First-principles data

triclinic SiO2 (P-1), substitutional lead on the silicon site (site 2 of 2), 1 in 12; r²SCAN (remark: doubtful: two programs disagree under PBEsol); substitution energy E_sub: 8.10 eV
double perovskite Sr2LuBiO6, (010) surface, 11.9 Å film; HSE06; calculated E_gap: 2.50 eV
P2Se (P21/m), Pb substituting for P (next to 3 P), 1 in 16; r2SCAN+D3(BJ); calculated widest DOS gap near the Fermi level E_F: 0.247 eV; calculated gap between the highest occupied and lowest unoccupied levels: 0.000 eV
tetragonal TaNbRu5Co (P4/mmm), substitutional platinum on the cobalt site, 1 in 4; BEEF-vdW (remark: doubtful: it includes the strain energy of another functional's geometry); substitution energy E_sub: -0.91 eV
tetragonal Hf2FeIr (P4/mmm), neutral antisite iron on the iridium sublattice, 32-atom cell; MS-PBEl (remark: doubtful); total magnetic moment per cell: 6.997 μ_B
La2H4BrCl (P2/m); vdW-DF-cx (remark: doubtful: it includes the strain energy of another functional's geometry); energy relative to the composition-weighted average of LaH2Br and LaH2Cl in their R-3m forms: 0.843 meV/atom
rhombohedral Ba2AgCu (R3m), neutral barium monovacancy (site 1 of 2), 28-atom cell; SG4; electronic density of states near the Fermi level (within about 0.4 eV): 0.764 states/eV per atom
monoclinic InGaSTe (Pm), neutral antisite gallium on the indium sublattice (next to 1 In and 3 S), 32-atom cell; HSE06; calculated widest DOS gap near the Fermi level E_F: 1.470 eV; calculated gap between the highest occupied and lowest unoccupied levels: 1.470 eV
orthorhombic Ti4Ni2P3 (Amm2), (010) surface, 21.4 Å film; optPBE-vdW; electronic density of states near the Fermi level (within about 0.2 eV): 0.626 states/eV per atom
K2Mg2Si2O7 (P-31m), (10-10) surface, 8.8 Å film; r2SCAN+rVV10; surface energy σ: 1.00 J m-2
tetragonal BaYMn4P4 (P4/mmm), neutral manganese monovacancy, 40-atom cell, from the pure elements; HSE06 (remark: doubtful: it includes the strain energy of another functional's geometry); E_form: 0.02 eV
cubic AlN (Fm-3m); DSH; calculated widest DOS gap near the Fermi level E_F: 6.597 eV; calculated gap between the highest occupied and lowest unoccupied levels: 6.597 eV [observed: AlN (hexagonal): band gap = 6.2 eV (300 K, direct)]
CaZn4Al2 (I4/mmm); MACE-MPA-0 (machine-learned potential); cell volume per atom: 17.5 Å³/atom
orthorhombic MgSiN2 (Pna2_1), substitutional iridium on the magnesium site, 1 in 8; TASK; total magnetic moment per cell: 0.999 μ_B; maximum local spin moment: 0.676 μ_B
wurtzite-stannite Ag2HgSnS4, substitutional bismuth on the tin site, 1 in 4; r2SCAN+D3(BJ)-ATM; total magnetic moment per cell: 0.979 μ_B; maximum local spin moment: 0.168 μ_B
rhombohedral TiTa2Ru4Al (R-3m), (11-20) surface, 8.7 Å film; PBEsol; work function Φ: 4.69 eV
ScAlN2 (Pmc21), neutral Al vacancy, 32-atom cell, from the pure elements; HSE06 (remark: doubtful: it includes the strain energy of another functional's geometry); E_form: 7.16 eV
tetragonal TaNbMo2 (P4/mmm), (110) surface, 9.0 Å film; r²SCAN; surface energy σ: 2.80 J m-2
cubic MgLaCuZn (F-43m), (110) surface, 12.2 Å film; PBEsol; surface energy σ: 1.04 J m-2
CaMgY2, (110) slab, about 8 Å thick (on the ordered crystal's own axes), with Ba for the outermost Ca; PBEsol; work function Φ: 2.73 eV
tetragonal CsRbBrI (P4/mmm); SevenNet-0 (machine-learned potential); E_f: -1.74 eV atom⁻¹
rhombohedral Ni3Cu3Al2 (R3m); r2SCAN+rVV10; electronic density of states near the Fermi level (within about 0.4 eV): 0.514 states/eV per atom
In3Te (P4/mmm), (110) surface, 8.3 Å film; HSE06 (remark: doubtful); electronic density of states near the Fermi level (within about 0.2 eV): 0.244 states/eV per atom
rhombohedral Ge2STe (R3m); PBEsol; unit-cell edge length a: 3.970 Å; unit-cell edge length c: 19.70 Å
Sc6Zr2O (C2/m), (100) surface, 5.8 Å film; r²SCAN; electronic density of states near the Fermi level (within about 0.2 eV): 0.998 states/eV per atom
TlSe-type InGaTe2 (I4/mcm), (100) surface, 12.4 Å film; TM; valence band maximum below the vacuum level: 5.04 eV
orthorhombic Sr4Ag (Fdd2), (110) surface, 10.4 Å film; PBEsol; electronic density of states near the Fermi level (within about 0.2 eV): 0.896 states/eV per atom
orthorhombic AlIn2As3 (Cmc2_1); PBEsol; B_0: 61 GPa
monoclinic SrCuMnTe3 (P2_1/m); HSE06 (remark: doubtful: it includes the strain energy of another functional's geometry); E_f: -0.85 eV atom⁻¹
trigonal InGa2PAs2 (P3m1); r²SCAN; unit-cell edge length a: 4.043 Å; unit-cell edge length c: 20.13 Å
tetragonal Y5NiSe4 (I4/m), (110) surface, 12.6 Å film; r2SCAN+rVV10; surface energy σ: 0.93 J m-2
monoclinic TiPt2Zn2 (C2/m), (001) surface, 4.4 Å film; BEEF-vdW (remark: doubtful: it includes the strain energy of another functional's geometry); surface energy σ: 1.19 J m-2